Computed values

crystal  symmetry  system  method  result
monoclinic Ag2Cu3CoSn2  Pm, No. 6  -  PBEsol  formation energy 0.1 eV atom⁻¹
monoclinic MnFeCo3PtNi2  P2/m, No. 10  biaxially strained by +3.6% in the (001) plane, cell otherwise fixed  HSE06  calculated electronic band gap 0.0 eV